| crystal | symmetry | case | functional | result |
|---|---|---|---|---|
| triclinic AgSe$_2$O$_5$ | P-1 | neutral Cu interstitial (Cu$_{i}$), supercell size: 32 atoms | rVV10 | displacement d$_{max}$ of the most displaced host atom 2.399 Å |
| tetragonal Cu$_2$RhMg$_3$(110) | P4/mmm | thickness t = 4.4 Å | HSE06 | calculated E$_{gap}$ 0.00 eV |